Calculated properties

We ran DFT-PBEsol on TaNbCN (R3m) and found that its lattice constant a is 3.125 Å, its c is 15.35 Å, its density is 11.51 g/cm3, its mean nearest-neighbor separation is 2.178 Å and its minimum atomic pair distance r_min is 2.152 Å.
When Bi(Te) (site 1 of 3) in Sn₄Ge₂Se₃Te₃ (Pm) (site fraction 1/6) is calculated with DFT (r2SCAN), the lattice constant a is 7.356 Å, the b is 4.215 Å, the c is 11.17 Å, the average distance from the impurity site to the 6 nearest atoms is 3.076 Å and the relative change in volume per atom is -0.620 %.
We ran DFT-PBE on Cd(In) (site 2 of 2) in indium gallium aluminum phosphide In₂Ga₃AlP₆ (Cm) (x_Cd = 16.7%) and found that its lattice constant a is 13.30 Å, its b is 3.977 Å, its c is 11.35 Å, its average distance from the impurity site to the 4 nearest atoms is 2.532 Å and its relative change in volume per atom is -0.268 %.
When Si(B) in calcite-type FeBO₃ (x_Si = 12.5%) is calculated with DFT (r2SCAN) (remark: not the ground state), the lattice constant a is 4.666 Å, the c is 14.48 Å, the average distance from the impurity site to the 3 nearest atoms is 1.675 Å and the relative change in volume per atom is 0.912 %.
When I(Te) (next to 3 Mo) in tungsten molybdenum telluride WMoTe₄ (P6̄m2) (site fraction 1/16) is calculated with rev-vdW-DF2, the lattice constant a is 3.535 Å, the c is 14.07 Å, the average distance from the impurity site to the 3 nearest atoms is 2.779 Å and the relative change in volume per atom is -0.108 %.
When Ge(As) in Ga₅P₄As (I4̄) (site fraction 1/4) is calculated with DFT-PBE, the lattice constant a is 8.785 Å, the c is 5.551 Å, the average distance from the impurity site to the 4 nearest atoms is 2.437 Å and the relative change in volume per atom is 0.128 %.
We ran DFT-PBEsol on Al(Sn) in antifluorite Mg₂Sn (site fraction 1/8) and found that its lattice constant a is 6.725 Å, its average distance from the impurity site to the 8 nearest atoms is 2.835 Å and its relative change in volume per atom is -0.729 %.
We ran DFT (r2SCAN) on As(P) in xenotime YPO₄ (site fraction 1/6) and found that its lattice constant a is 6.926 Å, its c is 6.076 Å, its average distance from the impurity site to the 4 nearest atoms is 1.683 Å and its relative change in volume per atom is 1.815 %.
We ran DFT-PBEsol on BaSrTiSnO6 (F-43m) and found that its lattice constant a is 8.042 Å.
We ran DFT-PBE on Mo substituting for Nb in Li2NbBiO6 (R3) (1 in 4) and found that its lattice constant a is 5.423 Å, its c is 14.57 Å, its average distance from the impurity site to the 6 nearest atoms is 1.961 Å and its relative change in volume per atom is 0.460 %.
When In₄Te₂SeS (Cm) is calculated with r2SCAN+D3(BJ), the lattice constant a is 17.37 Å, the b is 4.141 Å, the c is 7.169 Å, the density is 5.368 g/cm3, the mean nearest-neighbor separation is 2.699 Å and the conventional-cell β is 97.87 °.
We ran DFT (r2SCAN) on the cadmium gallium selenide CdGa₂Se₄ (C2) and found that its lattice constant a is 8.226 Å, its b is 10.80 Å, its c is 5.817 Å, its density is 5.158 g/cm3, its mean nearest-neighbor separation is 2.456 Å and its mean bond length at the Ga site for 4-fold coordination is 2.423 Å. As measured, CdGa2Se4 (defect chalcopyrite, I-4) has a density of 5.32 g/cm³.
When Al substituting for Zn in MgZn2O3 (Imm2) (1 in 10) is calculated with DFT-PBE, the lattice constant a is 3.278 Å, the b is 9.798 Å, the c is 4.591 Å, the average distance from the impurity site to the 4 nearest atoms is 1.812 Å and the relative change in volume per atom is -0.138 %.
When CsNC (Amm2) is calculated with DFT-PBEsol, the lattice constant a is 3.986 Å, the b is 5.749 Å and the c is 6.421 Å.
When a vanadium-on-molybdenum substitution (site 2 of 2) in W₂Mo₂SSe₇ (Cm) (x_V = 25%) is calculated with PBE+D3(BJ), the lattice constant a is 25.78 Å, the b is 3.266 Å, the c is 5.654 Å, the average distance from the impurity site to the 6 nearest atoms is 2.474 Å and the relative change in volume per atom is -0.694 %.
We ran DFT-PBEsol on I(Te) in NiAs-type CrTe (x_I = 16.7%) and found that its lattice constant a is 4.079 Å, its c is 6.041 Å, its average distance from the impurity site to the 6 nearest atoms is 2.865 Å and its relative change in volume per atom is 3.439 %.